{"compound": "orthorhombic Cu₃Ni", "space_group": "Pmmm", "system": "(110) slab, 8.3 Å thick film", "method": "EAM (force field)", "surface energy per unit area [J/m^2]": 2.19}
{"compound": "SnSiO4", "space_group": "Cmmm", "system": "(010) surface, 9.7 Å film", "method": "DFT-PBEsol", "EA [eV]": 5.71}
{"compound": "rhombohedral Al₇As₁₂Ga₇Sb₂", "space_group": "R3", "system": "two solute atoms far from each other", "method": "DFT-PBEsol", "defect pairing energy (negative when pairing is favourable) [eV]": 0.072}
{"compound": "monoclinic AlGa₂In₃O₁₂Zn₃", "space_group": "Cm", "method": "PW91", "remark": "doubtful: it includes the strain energy of another functional's geometry", "mixing energy relative to InGaZnO₄ and InAlZnO₄ in the R3m structure [meV per atom]": -2.710}
{"compound": "trigonal S₂Se₆WZr₃", "space_group": "P3m1", "system": "neutral selenium vacancy (V_{Se}) (site 6 of 6), 36 atoms per supercell, pure elements as reference", "method": "rVV10", "formation enthalpy [eV]": 2.53}
{"compound": "B2 PdAl", "space_group": "Pm-3m", "system": "(110) surface, 10.9 Å film", "method": "DFT-PBE", "workfunction [eV]": 4.80}
{"compound": "monoclinic HfZrO₄ (hafnium zirconate)", "space_group": "P2₁/m", "system": "(010) slab, 3.6 Å thick film", "method": "DFT-PBE", "remark": "doubtful: it includes the strain energy of another functional's geometry", "surface energy per unit area [J/m^2]": 0.80}
{"compound": "trigonal Ge₃Si₂Sn", "space_group": "P3m1", "system": "(11-20) slab, H-terminated 4.1 Å slab", "method": "DFT (LDA)", "remark": "doubtful: it includes the strain energy of another functional's geometry", "γ (relative to bulk and molecular H₂) [J/m^2]": 0.089}
{"compound": "C40 CrSi2", "space_group": "P6222", "system": "(0001) surface, 8.5 Å film", "method": "DFT-PBEsol", "remark": "doubtful", "workfunction [eV]": 4.36, "lab value": "CrSi2 (C40, P6222): work function 3.9 eV"}
{"compound": "yttrium monoaluminate perovskite", "system": "(100) slab, 8.0 Å thick film", "method": "HSE06@PBE", "EA [eV]": 2.39}
{"compound": "monoclinic Al₂AsGa₃P₄", "space_group": "Cm", "system": "neutral hydrogen at an interstitial site (Hᵢ), 30 atoms per supercell, pure elements as reference", "method": "DFT (LDA)", "remark": "doubtful: it includes the strain energy of another functional's geometry", "formation enthalpy [eV]": 1.52}
{"compound": "marcasite-type ruthenium diphosphide", "system": "germanium atom occupying a phosphorus lattice site (Ge_{P}), 6.25% Ge substitution", "method": "DFT-r2SCAN", "unit cell dimension a [Å]": 5.151, "length of lattice vector b [Å]": 5.912, "unit-cell edge length c [Å]": 2.900, "mean dopant–neighbour distance over the 4 closest atoms [Å]": 2.435, "volumetric strain based on volume per atom [%]": 1.105}
{"compound": "orthorhombic AlAsGa₂P₂", "space_group": "Imm2", "method": "PET-OMat-S (machine-learned potential)", "softest optical mode frequency at q = 0 (negative if unstable) [cm^-1]": 84.80}
{"compound": "monoclinic Cd₂MgS₄Zn", "space_group": "Pm", "system": "chlorine atom occupying a sulfur lattice site (Cl_{S}) (next to 3 Cd and 1 Zn), 6.25% Cl substitution", "method": "r²SCAN+D4", "calculated largest energy gap near the Fermi level [eV]": 2.168, "calculated energy of the lowest unoccupied state relative to the highest occupied state [eV]": 0.000}
{"compound": "trigonal Al₄SSe₃", "space_group": "P3m1", "system": "germanium atom occupying an aluminum lattice site (Ge_{Al}) (site 4 of 4), 1 in every 16 substituted", "method": "r²SCAN+D3(BJ)", "ΔE_sub [eV]": 1.99}
{"compound": "ScHgGaO4", "space_group": "R3m", "method": "DFT-PBEsol", "remark": "without LO-TO splitting", "highest optical phonon frequency at Γ [cm^-1]": 636}